Calculated properties

## scandium gold oxide Sc3AuO in #140
r2SCAN results
a-axis length: 6.122 Å
lattice parameter c: 8.855 Å